MoMgEu2O6 (C2/m, No. 12) / r²SCAN / site-resolved magnetic moment (Eu): 6.49 Bohr magnetons / site-resolved magnetic moment (Mo): 0.36 Bohr magnetons